First-principles data

According to r2SCAN meta-GGA, B at the Al position in rocksalt aluminium nitride (1 in 16) has a calculated largest gap near E_F of 3.740 eV and a calculated HOMO-LUMO energy gap ΔE_HL of 3.740 eV. In the lab, undoped AlN (adamantine, P63mc) shows a band gap of 6.2 eV (300 K).

According to DFT (PBEsol), the (11-20) surface of RbNaHgF6 in P312 (8.8 Å film) (remark: doubtful: the gap is so narrow that the bands may be crossed or inverted) has a calculated band gap of 0.09 eV.

According to r2SCAN meta-GGA, the (010) surface of Sc6As2S in C2/m, monoclinic (3.7 Å film) has a N(E) within ~0.2 eV of E_F of 1.138 states/eV per atom.

According to r2SCAN meta-GGA, a neutral S-site vacancy in Pb4SSe3 in Imm2, orthorhombic (32-atom cell, from the pure elements) (remark: doubtful: it includes the strain energy of another functional's geometry) has a formation energy E_f of 2.39 eV.

At the r2SCAN meta-GGA level, Zn substituting for Pt in Mg4IrPtAl2 in P-6m2 (1 in 4) (remark: doubtful) shows a N(E) within ~0.4 eV of E_F of 0.323 states/eV per atom.

According to CAM-B3LYP, Pb4Sn4Se2TeS5 in Immm, orthorhombic (remark: doubtful: the cell and its end members may not have kept one structure) has a ΔH_mix relative to Pb2Sn2SeTe3 (Cmmm) and Pb2Sn2SeS3 (Cmmm) of 27.09 meV atom⁻¹.

According to vdW-DF-cx, a 2D sheet of Hf2ZrTaSe8 in Pm, monoclinic (2 layers) has a calculated band gap of 0.00 eV.

According to rev-vdW-DF2, the (10-11) surface of hcp Al in P63/mmc (6.5 Å film) has a N(E) within ~0.2 eV of E_F of 0.456 states/eV per atom.